Simulation summary

## 1T-ZrTe2 in P-3m1, Sb substituting for Zr, 1 in 9
optB88-vdW results
remark: doubtful: it includes the strain energy of another functional's geometry
energy of substitution: 3.0 eV

## ZnCd$_{2}$Te$_{3}$ in P1, Al$_{Zn}$ center (site 2 of 2), sublattice concentration 1/4
HSE06 results
remark: doubtful: it includes the strain energy of another functional's geometry
energy of substitution: 1.3 eV

## Ti2MnSe6 in C2/m, V substituting for Ti, 1 in 6
r2SCAN+rVV10 results
energy of substitution: 1.4 eV

## Mo$_{2}$NbHf$_{3}$N$_{6}$ in R3, W$_{Nb}$ center, sublattice concentration 1/4
r²SCAN results
energy of substitution: 1.6 eV

## WAl12 in Im-3, Li substituting for Al, 1 in 48
PBEsol results
energy of substitution: 0.5 eV

## In$_{4}$TeSe$_{2}$S in Pm, Ge$_{In}$ center (site 4 of 8), sublattice concentration 1/16
r2SCAN+D3(BJ) results
energy of substitution: 1.8 eV

## HfTe$_{2}$ in P6$_{3}$mc, Sc$_{Hf}$ center, sublattice concentration 1/8
r²SCAN results
remark: doubtful: it includes the strain energy of another functional's geometry
energy of substitution: -0.6 eV

## stibnite Sb$_{2}$S$_{3}$, W$_{Sb}$ center (5-fold site), sublattice concentration 1/16
HSE06 results
remark: doubtful: it includes the strain energy of another functional's geometry
energy of substitution: 0.9 eV

## Sn$_{2}$Ge$_{9}$Si in P3m1, In$_{Ge}$ center (site 7 of 9), sublattice concentration 1/36
SevenNet-0 (machine-learned potential) results
energy of substitution: 0.3 eV

## Cd7ZnTe8 in P3m1, As substituting for Te (site 3 of 8), 1 in 24
PBEsol results
energy of substitution: 1.4 eV

## C40 CrSi2 in P6222, Mo substituting for Cr, 1 in 9
BLYP results
remark: doubtful: it includes the strain energy of another functional's geometry
energy of substitution: -0.2 eV

## Ru$_{2}$ScBa$_{3}$O$_{9}$ in P$\bar{3}$m1, K$_{Ba}$ center (site 1 of 2), sublattice concentration 1/6
PET-OMat-S (machine-learned potential) results
energy of substitution: 2.9 eV